DFT results

Crystal & Symmetry & System & Functional & Remark & Isotropic ²⁷Al HFCC [MHz] & ²⁷Al anisotropic hyperfine constant b (A∥ = a + 2b) [MHz] \\
\hline
theta-Al$_{2}$O$_{3}$ & C2/m & N–N defect pair (N$_\text{O}$–N$_\text{O}$), charge +1, spin 1/2, on the O site with 3 Al at a mean 1.79 Å and the O site with 3 Al at a mean 1.79 Å, about C2h symmetry, nucleus: Al with 4 O at 1.75 to 1.80 Å, 4.56 Å from the atom with the most spin, mean of 4 alike & PBEsol on HSE06 geometries & this charge is never the stable one; the isotropic part lacks core polarization & 1.61 & 0.37 \\
wurtzite AlN & P63mc & Mg on Al's site next to a vacancy of N, charge -1, spin 1/2, about Cs symmetry, nucleus: Al with 3 N at 1.90 Å, with the most spin & PBEsol on HSE06 geometries & the isotropic part lacks core polarization & 374 & 23.8 \\
h-BN & P6$_{3}$/mmc & Al at the B position, at the measured lattice, charge -1, spin 1/2, about Cs symmetry, nucleus: Al with 3 N at 1.78 to 1.79 Å, part of the defect, 2.42 Å from the atom with the most spin & DD-PBE0 on HSE06 geometries & this charge is never the stable one; the isotropic part lacks core polarization & 377 & 28.8 \\